Calculated properties

Pb1 Pt10 Sn1 in Pmma, (2+2) SL by DFT (PBEsol) -> V/N 16.0 Å³/atom
CaYSeS in P4/mmm, 3 + 3 superlattice by hybrid DFT (HSE06) -> ΔEf -2.14 eV per atom
Ba2CuZn4Ge3 in P-4m2 by DFT (r2SCAN) -> V/N 21.1 Å³/atom
Al2 Mg4 Ni1 Pd1 in P-6m2, (1+1) SL by DFT (PBEsol) -> V/N 17.2 Å³/atom
Al2 Be1 Te4 in I-4 by BEEF-vdW -> calculated VBM–CBM gap 1.80 eV
Ag1 Cd1 Na1 S1 Se1 in P3m1, (1+1) SL by DFT (r2SCAN) -> calculated VBM–CBM gap 0.00 eV
Ge2AsP in Amm2, 3 + 3 superlattice by PET-OMat-S (machine-learned potential) -> ΔEf 0.07 eV per atom
Br2 Cr1 F1 In1 in P4/mmm by DFT (PBEsol) -> ΔEf -1.14 eV per atom
BaCaSTe in P21/m by GLLB-SC -> orientationally averaged effective hole mass (harmonic average) 0.563 m0
MoP2 (molybdenum diphosphide) in Cmc21 by r²SCAN+D3(BJ) -> density of states N(E) averaged over approximately EF ± 0.4 eV 0.163 states/eV per atom
ordered Fe3Al0.5Ga0.5 in P4/mmm, (1+1) SL by AM05 -> calculated VBM–CBM gap 0.00 eV
hcp indium by DFT (r2SCAN) (remark: doubtful: the k-mesh, or the interpolation on it, may be too coarse) -> cell parameter a 3.406 Å, cell parameter along the c axis 5.284 Å, average nearest-neighbor distance 3.293 Å